compacted SiO2 glass, one Ar atom, one amorphous cell, at its Si8O8 ring bottleneck, nearest atom 1.71 Å from the center in the gas-free matrix, minimum penetrant–matrix distance Ar–O 2.52 Å
functional: rev-vdW-DF2 on r2SCAN+rVV10 geometries
remark: not checked against measurements; the glass is a bond-switching model
permeation barrier (highest point on the lowest-barrier path through the glass, relative to the free gas): 2.26 eV
energy barrier for diffusion along the easiest path through the glass (highest point minus lowest-energy site): 2.31 eV